{"formula": "SiMe2(NMe2)2 adsorbed on bare Ru(0001)", "case": "coverage 0.99 per nm², intact", "xc": "vdW-DF2", "remark": "the same calculation in r2SCAN+rVV10 missed its lab check", "adsorption energy (negative if bound) [eV]": -0.90}
{"formula": "Al(CH3CH(CH2)CH3)2I adsorbed on Al-terminated θ-CuAl2(001)", "xc": "rev-vdW-DF2", "remark": "this method missed its lab check", "adsorption energy (negative if bound) [eV]": -1.70, "formation energy (against Al(s), CH4(g), HI(g) and H2(g)) [eV]": 2.40}
{"formula": "SiCl2-adsorbed α-cristobalite SiO2 (101) surface, 4.9 single silanol groups/nm²", "case": "coverage 0.61 per nm², intact", "xc": "ωB97M-V//r2SCAN+rVV10", "remark": "the same calculation in r2SCAN+rVV10 missed its lab check; at best metastable, as a reacted form is lower in r2SCAN+rVV10", "adsorption energy (negative if bound) [eV]": -0.83}
{"formula": "TiF4(ads) on the mixed Si–Ti termination of C54-TiSi2(131) (unit cell edges a < b < c)", "xc": "RPBE//rev-vdW-DF2", "remark": "the same calculation in rev-vdW-DF2 missed its lab check; some starts fell apart, so it may be short-lived", "adsorption energy (negative if bound) [eV]": -1.59, "formation energy (against Ti(s), HF(g) and H2(g)) [eV]": -7.28}
{"formula": "SiH2I2 adsorbed on bare bixbyite Y2O3(111)", "case": "coverage 0.52 per nm², intact", "xc": "RPBE-D3//r2SCAN+rVV10", "remark": "not checked against measurements; at best metastable, as a reacted form is lower in r2SCAN+rVV10", "adsorption energy (negative if bound) [eV]": -0.58}
{"formula": "Hf(NEtMe)4 adsorbed on bare cubic TaN(100), distorted", "case": "coverage 0.65 per nm², intact", "xc": "rev-vdW-DF2", "remark": "the same calculation in r2SCAN+rVV10 missed its lab check; the thin slab distorts; the surface is metastable, as it has a lower form", "adsorption energy (negative if bound) [eV]": -3.22}
{"formula": "acetylacetone (enol) adsorbed on Si(111), with one H on each top Si atom", "case": "coverage 0.87 per nm², intact", "xc": "CCSD(T)-corrected RPA+rSE//r2SCAN+rVV10", "remark": "not checked against measurements; at best metastable, as a reacted form is lower in r2SCAN+rVV10", "adsorption energy (negative if bound) [eV]": -0.35}
{"formula": "AsCl3 adsorbed on the hydroxylated α-Al2O3 (0001) surface (15.3 bridging OH nm⁻²)", "case": "coverage 0.73 per nm², intact", "xc": "rev-vdW-DF2//r2SCAN+rVV10", "remark": "not checked against measurements", "adsorption energy (negative if bound) [eV]": -0.79}
{"formula": "HF adsorbed on fluorinated monoclinic HfO2(-111), with 18.3 F per nm²", "case": "coverage 0.76 per nm², intact", "xc": "rev-vdW-DF2//r2SCAN+rVV10", "remark": "not checked against measurements; the surface is metastable, as it has a lower form; a bond of the surface opens", "adsorption energy (negative if bound) [eV]": -0.62}
{"formula": "CH3 on acac-precovered Rh(111) (1.3 acac/nm²)", "case": "1.57 nm² cell, acac: acetylacetonate", "xc": "r2SCAN+rVV10//rev-vdW-DF2", "remark": "the same calculation in rev-vdW-DF2 missed its lab check on clean surfaces; the slab's lower magnetic state isn't used", "adsorption energy (negative if bound) [eV]": -2.05}
{"formula": "MoOI4(ads) on Si-terminated MoSi2(112), tetragonal phase", "xc": "r2SCAN+rVV10//rev-vdW-DF2", "remark": "the same calculation in rev-vdW-DF2 missed its lab check; the surface itself rearranges; some starts fell apart, so it may be short-lived", "adsorption energy (negative if bound) [eV]": -4.70, "formation energy (against Mo(s), HI(g), H2O(g) and H2(g)) [eV]": -5.59}
{"formula": "monomeric trimethylaluminum on bare RuO2(110)", "case": "coverage 0.85 per nm², intact", "xc": "r2SCAN+rVV10", "remark": "this method missed its lab check; the slab's magnetism is unchecked; the slab's magnetism is probably much exaggerated; counts from the monomer, though the vapour can be largely dimers; at best metastable, as a reacted form is lower in r2SCAN+rVV10", "adsorption energy (negative if bound) [eV]": -2.63}